Simulation summary

Calculations on AlB2N3 [Imm2] (+1.5% shear strain between [010] and [001]) with PBE+D3(BJ) yield a conduction-band effective mass of 0.41 m₀.
With PBE+D3(BJ), we obtain for Al8Se5S3 [P3m1] a conduction-band effective mass of 0.79 m₀.
With PBEsol, we obtain for CSiO4 [F-43m, #216] a conduction-band effective mass of 0.64 m₀.
Calculations on Hf3Si3N8 [R3, #146] with BLYP yield a conduction-band effective mass of 1.04 m₀.